Computed values

PBE predicts that rhombohedral Pd-Ni compound PdNi (R-3m) has an atomic volume of 13.4 Å3/atom.
PBEsol gives the (111) surface of Fe (Fm-3m) (5.9 Å film) a mean distance to the closest neighbouring atom of 2.388 angstrom, a vertical distance between the film's topmost and bottommost nuclei of 3.884 angstrom and a minimum interatomic distance of 2.388 angstrom.